Calculated properties

bare Ru(0001) surface, reaction C6H6N* + H2O → aniline + OH* at a full inhibitor layer of aniline (bound by aniline → C6H6N* + ½ H2; 1.9 per nm²), supercell area 1.57 nm², p_gas = 10 Pa / transition-state theory on r2SCAN+rVV10 (remark: this method missed its lab check on layers' densities and losses) / activation energy of the reaction from the adsorbed state, from the local Arrhenius slope at 250 °C 0.01 eV / log10(ν / s⁻¹) of the reaction out of the adsorbed state at 250 °C 13.0 / log10 of the first-order rate constant for reaction of the adsorbed species, in s⁻¹, at 250 °C 13.0 / log10 of the reverse rate constant in s⁻¹ at 250 °C 12.7 / Arrhenius-form activation energy for release of the gaseous product from the surface at 250 °C 3.12 eV / log10 of the prefactor of desorption of the gaseous product in s⁻¹ at 250 °C 19.7
a-HfO2 with an OH site density of 6.7 sites/nm², reaction O-H* + Hf(NEtMe)4 → O-Hf(NEtMe)3* + HNEtMe (Hf(NEtMe)4 = tetrakis(ethylmethylamido)hafnium) at a full inhibitor layer of aniline (bound by aniline + OH* → C6H6N* + H2O; 4.2 per nm²), supercell area 1.19 nm², p_gas = 10 Pa / transition-state theory on r2SCAN+rVV10 (remark: not checked against measurements; a surface atom is drawn up, over an unknown barrier; an unconfirmed saddle; crowded by its periodic images; one patch of a glass that a learned potential made; with estimated vibrations) / activation energy of the reaction from the adsorbed state, from the local Arrhenius slope at 250 °C 2.15 eV / log10(ν / s⁻¹) of the reaction out of the adsorbed state at 250 °C 9.4 / log10 of the first-order rate constant for reaction of the adsorbed species, in s⁻¹, at 250 °C -11.3
TiN(111), with a full layer of O in the places of the next N, and H on one O in three, reaction O-H* + Si(nPr)(OMe)3 → O-Si(nPr)(OMe)2* + MeOH (Si(nPr)(OMe)3 = trimethoxy(propyl)silane), 0.93 nm² cell, gas at 10 Pa / transition-state theory on optB88-vdW//r2SCAN+rVV10 (remark: r2SCAN+rVV10 missed its lab check on sticking probabilities; includes a surface proton's move) / activation energy of the reaction from the adsorbed state, from the local Arrhenius slope at 250 °C 0.94 eV / log10 of the first-order rate constant for reaction of the adsorbed species, in s⁻¹, at 250 °C 0.4
β-phase Si3N4(0001) covered by 6.0 OH and 6.0 NH per nm², reaction O-H* + Ru(EtCp)2 → O-Ru(EtCp)* + EtCpH (Ru(EtCp)2 = bis(ethylcyclopentadienyl)ruthenium) at a full inhibitor layer of bis(dimethylamino)dimethylsilane (bound by SiMe2(NMe2)2 + H* → SiC4H12N* + C2H7N; 2.0 per nm²), supercell area 1.50 nm², p_gas = 10 Pa / transition-state theory on r2SCAN+rVV10 (remark: not checked against measurements; from a constrained structure, not a true saddle; the slab has a lower form; with estimated vibrations) / activation energy of the reaction from the adsorbed state, from the local Arrhenius slope at 250 °C 4.09 eV / log10(ν / s⁻¹) of the reaction out of the adsorbed state at 250 °C 13.2 / log10 of the first-order rate constant for reaction of the adsorbed species, in s⁻¹, at 250 °C -26.2 / log10 of the fraction of impinging molecules that react at 250 °C -39.9
bare Cu(111) surface, reaction SiMe2(tBu)(NMe2) → C8H20NSi* + H* (by C-H scission; SiMe2(tBu)(NMe2) = (tert-butyl)(dimethylamino)dimethylsilane), supercell area 0.88 nm², p_gas = 10 Pa / transition-state theory on optB88-vdW//r2SCAN+rVV10 (remark: r2SCAN+rVV10 missed its lab check on sticking probabilities) / activation energy of the reaction from the adsorbed state, from the local Arrhenius slope at 250 °C 0.89 eV / log10 of the first-order rate constant for reaction of the adsorbed species, in s⁻¹, at 250 °C 3.2 / log10 of the reverse rate constant in s⁻¹ at 250 °C 12.1 / log10 of the fraction of impinging molecules that react at 250 °C -6.3
bare Mo(110) surface, reaction C4H10O3P* + H2O → BuPO3H2 + OH* at a full inhibitor layer of butylphosphonic acid (bound by BuPO3H2 → PC4H10O3* + ½ H2; 5.9 per nm²), supercell area 1.54 nm², p_gas = 10 Pa / transition-state theory on optB88-vdW//r2SCAN+rVV10 (remark: r2SCAN+rVV10 missed its lab check on layers' densities and losses; a higher saddle may lie on the way; includes a rearrangement of the surface; other bonds change too) / activation energy of the reaction from the adsorbed state, from the local Arrhenius slope at 250 °C 0.75 eV / log10 of the first-order rate constant for reaction of the adsorbed species, in s⁻¹, at 250 °C 2.3
Cu2O(100) with 5.6 bridging OH per 100 Å² (model for the native oxide on copper), reaction O-H* + MoCl5 → O-MoCl4* + HCl at a full inhibitor layer of butylphosphonic acid (bound by BuPO3H2 + OH* → PC4H10O3* + H2O; 5.6 per nm²), less one molecule per cell,, supercell area 1.43 nm², p_gas = 10 Pa / transition-state theory on HSE06-D3(BJ)//r2SCAN+rVV10 (remark: not checked against measurements; a higher saddle may lie on the way; a surface atom is drawn up, over an unknown barrier; an unconfirmed saddle; its electronic state is in doubt; the adsorbed precursor is ionized, so this holds only at about one per cell; the reference layer relaxed to a lower form; with estimated vibrations) / activation energy of the reaction from the adsorbed state, from the local Arrhenius slope at 400 °C 0.69 eV / log10 of the first-order rate constant for reaction of the adsorbed species, in s⁻¹, at 400 °C 6.2
SiOCH model surface of methylated a-SiO2 (2.8 Si-CH3/nm², 1.4 OH/nm²), reaction O-H* + MoOCl4 → O-MoOCl3* + HCl, supercell area 1.45 nm², p_gas = 10 Pa / transition-state theory on optB88-vdW//r2SCAN+rVV10 (remark: r2SCAN+rVV10 missed its lab check on sticking probabilities; one patch of a glass that a learned potential made; the slab may have a lower form) / activation energy of the reaction from the adsorbed state, from the local Arrhenius slope at 250 °C 0.55 eV / log10 of the first-order rate constant for reaction of the adsorbed species, in s⁻¹, at 250 °C 7.3 / log10 of the reverse rate constant in s⁻¹ at 250 °C 8.8 / log10 of the fraction of impinging molecules that react at 250 °C -2.8
a-Al2O3 with an OH site density of 7.2 sites/nm², reaction O-H* + AlMe2(OiPr) → O-AlMe(OiPr)* + CH4 (AlMe2(OiPr) = isopropoxodimethylaluminium) at a full inhibitor layer of aniline (bound by aniline + OH* → C6H6N* + H2O; 4.5 per nm²), less one molecule per cell,, supercell area 1.11 nm², p_gas = 10 Pa / transition-state theory on HSE06-D3(BJ)//r2SCAN+rVV10 (remark: not checked against measurements; an unconfirmed saddle; one patch of a glass that a learned potential made; other bonds change too; the slab has a lower form; with estimated vibrations) / activation energy of the reaction from the adsorbed state, from the local Arrhenius slope at 250 °C 0.62 eV / log10 of the first-order rate constant for reaction of the adsorbed species, in s⁻¹, at 250 °C 6.5 / log10 of the reverse rate constant in s⁻¹ at 250 °C 1.8 / log10 of the fraction of impinging molecules that react at 250 °C -7.0
bare W(110), reaction HfCl4 → HfCl3* + Cl* at a full inhibitor layer of 1,3-dimethylimidazol-2-ylidene (bound by IMe → C5H7N2* + ½ H2; 3.4 per nm²), 1.48 nm² cell, gas at 10 Pa / transition-state theory on optB88-vdW//r2SCAN+rVV10 (remark: not checked against measurements; from a constrained structure, not a true saddle; the inhibitors move aside, over an unknown barrier; the top may be a constrained point on the way into the layer; with estimated vibrations) / activation energy of the reaction from the adsorbed state, from the local Arrhenius slope at 250 °C 0.71 eV / log10 of the first-order rate constant for reaction of the adsorbed species, in s⁻¹, at 250 °C 6.6 / log10 of the reverse rate constant in s⁻¹ at 250 °C 10.6 / lg(rf / s⁻¹) per site, reverse reaction excluded, T = 250 °C -1.2
hydroxylated monoclinic ZrO2(-111), with 4.5 bridging OH per nm², reaction O-H* + HfCl4 → O-HfCl3* + HCl at a full inhibitor layer of bis(dimethylamino)dimethylsilane (bound by SiMe2(NMe2)2 + H* → SiC4H12N* + C2H7N; 2.3 per nm²), less one molecule per cell,, 1.33 nm² cell, gas at 10 Pa / transition-state theory on HSE06-D3(BJ)//r2SCAN+rVV10 (remark: not checked against measurements; with estimated vibrations) / activation energy of the reaction from the adsorbed state, from the local Arrhenius slope at 250 °C 1.08 eV / log10 of the first-order rate constant for reaction of the adsorbed species, in s⁻¹, at 250 °C 2.7 / log10 of the reverse rate constant in s⁻¹ at 250 °C 8.0 / Arrhenius-form activation energy for release of the gaseous product from the surface at 250 °C 0.33 eV / lg(k_des/s⁻¹) for gaseous product desorption, T = 250 °C 12.1 / log10 of the fraction of impinging molecules that react at 250 °C 0.0
(0001) surface of wurtzite CoO bearing 5.7 bridging OH groups per square nanometre, representing cobalt native oxide, reaction O-H* + Ru(tmm)(CO)3 → O-Ru(CO)3(tmm·H)* (Ru(tmm)(CO)3 = tricarbonyl(trimethylenemethane)ruthenium) at a full inhibitor layer of acetylacetone (enol) (bound by Hacac + OH* → C5H7O2* + H2O; 2.8 per nm²), supercell area 1.40 nm², p_gas = 10 Pa / transition-state theory on rev-vdW-DF2//r2SCAN+rVV10 (remark: not checked against measurements; from a constrained structure, not a true saddle; other bonds change too; this method nearly closes the oxide's gap; with estimated vibrations) / activation energy of the reaction from the adsorbed state, from the local Arrhenius slope at 250 °C 2.55 eV / log10 of the first-order rate constant for reaction of the adsorbed species, in s⁻¹, at 250 °C -11.6 / log10 of the reverse rate constant in s⁻¹ at 250 °C -5.7 / log10 of the fraction of impinging molecules that react at 250 °C -25.3